At the r²SCAN level, the Σ51 (1 1 10)[1-10] symmetric tilt grain boundary in bcc W shows a nearest-neighbor W-W distance (shortest) of 2.45 Å.